Task: estimate the rev-vdW-DF2 result for trigonal CSi4Sn (P3m1).
Answer: electronic DOS in a window of about ±0.4 eV centered on the Fermi energy 0.223 states/eV per atom

Task: estimate the DFT (r2SCAN) result for trigonal MgRh2Si2Zn3 (P3m1).
Answer: electronic DOS in a window of about ±0.2 eV centered on the Fermi energy 0.175 states/eV per atom

Q: What does DFT (r2SCAN) give for Ba4Pd (Fdd2)?
A: The mean atomic volume is 54 Å³/atom.

Q: What does SevenNet-0 (machine-learned potential) give for Pt4CoAl5 (P4/mmm)?
A: The formation energy per atom is -0.9 eV atom⁻¹.

Task: estimate the PBEsol+DMFT result for Ti2NbMoSe8 (Cm).
Answer: largest screened d-shell local moment in the paramagnetic phase 0.354 Bohr magnetons, highest instantaneous on-site magnetic moment of the d electrons 1.810 Bohr magnetons and quasiparticle mass renormalisation 1.216

Task: estimate the r2SCAN+D3(BJ)-ATM result for C4HN5 (P21/c) (+1% uniaxial strain along [100]).
Answer: hole conductivity effective mass (directional harmonic mean) 5.859 m_0, energy difference ΔE with respect to the unstrained lattice 0.041 meV/atom and uniaxial stress σ (positive in tension) 0.118 GPa

Task: estimate the MVS result for orthorhombic Rh4RuSi5 (Cmmm).
Answer: electronic DOS in a window of about ±0.2 eV centered on the Fermi energy 0.589 states/eV per atom

Q: What does DFT (r2SCAN) give for monoclinic Ag2CdGeSTe3 (Cm) (Cm order with 50% unlike pairs)?
A: The average electron effective mass is 0.08 m_0.

Q: What does r2SCAN-L give for orthorhombic GeOSr3 (Pnma) (+1.5% biaxial strain in the (001) plane)?
A: The calculated energy band gap is 0.6 eV.

Q: What does DFT (r2SCAN) give for orthorhombic Ba2In2O5?
A: The average electron effective mass is 0.27 m_0.

Task: estimate the HSE06+D3(BJ) result for In3GaS4 (Cm).
Answer: calculated minimum direct energy gap 1.751 eV

Q: What does DFT (LDA) give for orthorhombic Ru3V (Imm2)?
A: The electronic DOS in a window of about ±0.2 eV centered on the Fermi energy is 0.812 states/eV per atom and the average vF is 4.017 10⁵ m/s.